Calculated properties

| formula | symmetry | measured | functional | remark | bulk modulus [GPa] |
|---|---|---|---|---|---|
| tetragonal Y2NBi | P4/nmm | - | HSE06 | - | 77 |
| hexagonal Y2Au2Te | P-6m2 | - | HSE06 | - | 69 |
| hexagonal TaAu2 | P6_3/mmc | - | HSE06 | - | 202 |
| rhombohedral RaPtBr6 | R-3m | - | PBEsol | - | 20 |
| NaBiTi2O6 | Pmm2 | - | SevenNet-l3i5 (machine-learned potential) | - | 61 |
| Ca3Mg4Ag2La3 | Imm2 | - | PET-OMAD-S (machine-learned potential) | - | 35 |
| monoclinic Ca4LaYN4 | P2/m | - | PBEsol | - | 52 |
| Sc4N2O3 | C2/m | - | PBEsol | - | 154 |
| rhombohedral La2MnSn | R3m | - | PET-OMat-S (machine-learned potential) | not the ground state | 29 |
| trigonal Rb3ClBr2 | P-3m1 | - | PBEsol | - | 15 |
| In2Ga5AlP8 | P3m1 | - | PET-MAD-S 1.6 (machine-learned potential) | - | 76 |
| rhombohedral BaIrNiAg | R3m | - | MACE-MPA-0 (machine-learned potential) | - | 60 |
| scheelite-type KTcO4 | I4_1/a | - | PBEsol | - | 22 |
| cubic NaCdP | F-43m | - | MACE-MPA-0 (machine-learned potential) | - | 51 |
| NaCl-type LiH | - | bulk modulus 31.95 GPa (single crystal, 298 K, natural Li isotopes, adiabatic) | PET-OMAD-S (machine-learned potential) | - | 37 |
| rhombohedral Cd2YAsO6 | R3 | - | MACE-MPA-0 (machine-learned potential) | - | 144 |